Crystal  Space group  Functional  Result
Sr2PdSn3  Cm  r2SCAN  g(EF) 0.27 per eV per atom
Mg₃Pd₂Zn₂Ga₄  P-3m1  r2SCAN  minimum palladium–gallium bond distance d_min 2.53 angstrom; minimum zinc–gallium bond distance d_min 2.59 angstrom; minimum magnesium–gallium bond distance d_min 2.78 angstrom
Cs₄CeAc₃S₈  R-3m  r2SCAN+rVV10  electron effective mass in the ab plane 1.4 mₑ; electron effective mass along c 1.4 mₑ
Ba3SrTa2O9  P63/m  r2SCAN  electron effective mass in the ab plane 2.3 mₑ; electron effective mass along c 1.6 mₑ
LaPd4In2Sn  R-3m  r2SCAN  reflectance at a wavelength of 450 nm 40 %; reflectance at a wavelength of 550 nm 48 %; reflectance at a wavelength of 633 nm 61 %; reflectance at a wavelength of 650 nm 65 %
Cs₂HfI₅Cl  I4mm  r2SCAN+rVV10  calculated minimum direct band gap with spin-orbit coupling 2.11 eV
UFe3B2  P6/mmm  r2SCAN  modulus of rigidity (G) 93.2 GPa; elastic modulus (E) 241 GPa; ν 0.29; crystallographic density Dx 10.9 g/cm³; incompressibility K 192 GPa; Ranganathan–Ostoja-Starzewski anisotropy index 0.23
La₆Co₂Sb  Immm  r2SCAN  ωp 1.98 eV; root-mean-square Fermi velocity 2.31 ×10⁵ m/s; ρ0λ product 31.3 ×10⁻¹⁶ Ω m²; lowest plasma frequency ωp 1.89 eV; highest plasma frequency ωp in any direction 2.13 eV; best-axis ρλ 27.8 ×10⁻¹⁶ Ω m²
Zr₂MnFe  P4/mmm  r2SCAN  ε1 at 633 nm 0.55; imaginary part of the dielectric function at 633 nm 14
CuHf₂F₁₁  C2/c  r2SCAN  copper 3d occupation number per atom 8.6; centroid of the occupied Cu 3d PDOS (E_VBM = 0) -3.74 eV; hafnium 5d occupation number per atom 1.4; centroid of the occupied Hf 5d PDOS (E_VBM = 0) -3.29 eV; fluorine 2p occupation number per atom 5.6; centroid of the occupied F 2p PDOS (E_VBM = 0) -2.16 eV
Ba3Rh4Zn2  C2/m  r2SCAN  wavelength at the reflectance minimum 490 nm; R at the reflectance dip 48 %
PbCd₄O₅  I4/m  r2SCAN  CBM effective mass 0.92 mₑ
V₄Mo₂O₁₃  P1  HSE06  largest sphere-integrated V moment magnitude 1.42 μ_B; largest sphere-integrated O moment magnitude 0.10 μ_B
BiSb4S8  F-43m  r2SCAN+rVV10  Im ε_inter at ħω = 0.5 eV 11; Im ε_inter at ħω = 0.75 eV 1.4; Im ε_inter at ħω = 1 eV 0.94; Im ε_inter at ħω = 1.25 eV 0.46; Im ε_inter at ħω = 1.5 eV 0.07; Im ε_inter at ħω = 2 eV 4.5
C12H13NO4  P-1  r2SCAN+rVV10  nitrogen 2p occupation number per atom 3.8; centroid of the occupied N 2p PDOS (E_VBM = 0) -5.98 eV
MnCu₅  Cmmm  r2SCAN  unscreened plasma energy of the conduction electrons 7.24 eV; lowest bare plasma energy over all polarisations 6.92 eV; lowest plasmon energy 10.80 eV; Q_LSP (−ε′/ε″) at 633 nm 0.48; fraction of incident sunlight absorbed by an opaque specimen 30 %; visible light transmittance of a 10 nm film 32 %